Computed values

* Si3Ge (P-4m2) with Tl on 6.25% of the Ge sites (7.5×10²⁰ cm⁻³), ordered alloy, periodic array of neutral dopants, at the undoped r2SCAN lattice, no spin-orbit coupling: LAK on r2SCAN geometries (remark: not checked against measurements) number of free holes per dopant 1